According to BEEF-vdW, La2PtAl (space group Amm2) has a density of states within about 0.2 eV of the Fermi level of 1.259 states/eV per atom and a mean Fermi velocity of 2.066 10⁵ m/s.

At the HSE06 level, Mg2HfZrAu4 (space group P4/mmm) (at the lattice parameters of Mg2HfZrRh4) shows a density of states within about 0.2 eV of the Fermi level of 0.354 states/eV per atom.

According to LDA, Ag2CuSbTe4 (space group I-42m) (ε_[100] = +2%, uniaxial) has a density of states within about 0.2 eV of the Fermi level of 0.453 states/eV per atom, an energy relative to the unstrained cell of 0.906 meV/atom and a uniaxial stress, positive in tension of 0.504 GPa.

According to HSE06, VPd2Ag (space group P4/mmm) has a density of states within about 0.2 eV of the Fermi level of 0.669 states/eV per atom, a mean Fermi velocity of 4.346 10⁵ m/s, a shear modulus (Hill average) of 51.71 GPa, a Young's modulus (Hill average) of 139.5 GPa, an elastic constant C11 of 243.8 GPa and an elastic constant C12 of 107.1 GPa.

According to HSE06, Mn3Fe5 (space group R32) has a density of states within about 0.2 eV of the Fermi level of 0.348 states/eV per atom, a spin polarisation near the Fermi level of -28.34 % and a largest spin moment on one atom of 4.012 μB.

According to r²SCAN, RuCuAl (space group P4/nmm) (at the lattice parameters of FeCuAl) has a density of states within about 0.2 eV of the Fermi level of 0.715 states/eV per atom.

At the r²SCAN level, NiIn2 (space group Fm-3m) (+2% equibiaxial strain in (001)) shows a density of states within about 0.2 eV of the Fermi level of 0.440 states/eV per atom, a mean Fermi velocity of 9.791 10⁵ m/s, an energy relative to the unstrained cell of 7.920 meV/atom and a mean in-plane stress, positive in tension of 3.123 GPa.

At the AM05 level, BaAuIn5 (space group P4/mmm) shows a density of states within about 0.2 eV of the Fermi level of 0.452 states/eV per atom.